{"compound": "In2 Pb1 S4", "space_group": "C2/m", "method": "r²SCAN", "magnetization M [μB/atom]": 0.0}
{"compound": "Ag1 S2 Y4", "space_group": "R-3m", "method": "r²SCAN", "magnetization M [μB/atom]": 0.0}
{"compound": "Li2CdSi", "space_group": "P63/mmc", "method": "r²SCAN", "magnetization M [μB/atom]": 0.0}
{"compound": "Sb1 Sc1 Te3", "space_group": "R3m", "method": "r2SCANh", "magnetization M [μB/atom]": 0.0}
{"compound": "As1 Si1 Ta1", "space_group": "P4/nmm", "method": "r²SCAN", "magnetization M [μB/atom]": 0.0}
{"compound": "I2 Nd2 Si1", "space_group": "R-3m", "method": "HSE06+D3", "remark": "4f moments left out", "magnetization M [μB/atom]": 0.0}
{"compound": "LiNd2Si2", "space_group": "P4/mbm", "method": "r²SCAN", "remark": "4f moments left out", "magnetization M [μB/atom]": 0.2}
{"compound": "Rb7Na4CaCe4F24", "space_group": "P1", "method": "r2SCAN+U", "remark": "the magnetic order is undecided", "magnetization M [μB/atom]": 0.1}
{"compound": "Ba1 Hf7 O16 Rh1", "space_group": "P1", "method": "r2SCAN0", "remark": "the magnetic order is undecided", "magnetization M [μB/atom]": 0.0}
{"compound": "orthorhombic perovskite SrHfO3", "space_group": "Pnma", "method": "HSE", "magnetization M [μB/atom]": 0.0}
{"compound": "Cs1 Cu4 Se3", "space_group": "P4/mmm", "method": "r²SCAN", "magnetization M [μB/atom]": 0.0}
{"compound": "Ba3 O7 Ti2", "space_group": "I4/mmm", "method": "r2SCAN+rVV10", "magnetization M [μB/atom]": 0.0}
{"compound": "B31 N32 W1", "space_group": "C2", "method": "r2SCAN+rVV10", "remark": "the magnetic order is undecided", "magnetization M [μB/atom]": 0.0}
{"compound": "As3Se4", "space_group": "R-3m", "method": "r2SCAN+rVV10", "magnetization M [μB/atom]": 0.0}
{"compound": "SnV2O6", "space_group": "P-31m", "method": "r2SCAN+rVV10", "magnetization M [μB/atom]": 0.2}
{"compound": "Al1 Co4 Mn3", "space_group": "I4/mmm", "method": "r²SCAN", "magnetization M [μB/atom]": 1.5}
{"compound": "Hf1 Mg1 N2", "space_group": "I41/amd", "method": "HSE", "magnetization M [μB/atom]": 0.0}
{"compound": "Bi8 Pd1 Sr4", "space_group": "Pmm2", "method": "r2SCAN+rVV10", "magnetization M [μB/atom]": 0.0}
{"compound": "Hf4 O32 Ru1 Sr23", "space_group": "Cmmm", "method": "r²SCAN", "magnetization M [μB/atom]": 0.0}
{"compound": "Fe3 Ni13", "space_group": "P4/mmm", "method": "r²SCAN", "magnetization M [μB/atom]": 1.2}
{"compound": "Ag24 P7 Sb1 Se32", "space_group": "Cm", "method": "r2SCANh", "magnetization M [μB/atom]": 0.0}
{"compound": "Ga12 Mg1 Y4", "space_group": "Im-3m", "method": "r2SCAN+rVV10", "magnetization M [μB/atom]": 0.0}
{"compound": "O6 W1 Zn3", "space_group": "R3", "method": "r²SCAN", "magnetization M [μB/atom]": 0.0}
{"compound": "Be1 O48 W12 Zn11", "space_group": "C2", "method": "r2SCANh", "magnetization M [μB/atom]": 0.0}
{"compound": "Co3Os", "space_group": "Fm-3m", "method": "r²SCAN", "magnetization M [μB/atom]": 1.9}
{"compound": "Zn16AsSe15", "space_group": "Cm", "method": "r2SCANh", "magnetization M [μB/atom]": 0.0}
{"compound": "Ga1 O2 V1", "space_group": "C2/m", "method": "r2SCAN+U", "magnetization M [μB/atom]": 0.0}
{"compound": "Er3 In3 Rh2", "space_group": "P-62m", "method": "r²SCAN", "remark": "4f moments left out", "magnetization M [μB/atom]": 0.0}
{"compound": "alpha-MnMoO4", "method": "r2SCAN+U+rVV10", "magnetization M [μB/atom]": 0.0}
{"compound": "KIn5S8", "space_group": "C2/m", "method": "r2SCAN+rVV10", "magnetization M [μB/atom]": 0.0}
{"compound": "B5 Cs1 O8", "space_group": "Pnma", "method": "HSE", "magnetization M [μB/atom]": 0.0}
{"compound": "Sb2O2Te", "space_group": "I4/mmm", "method": "r2SCAN+rVV10", "magnetization M [μB/atom]": 0.0}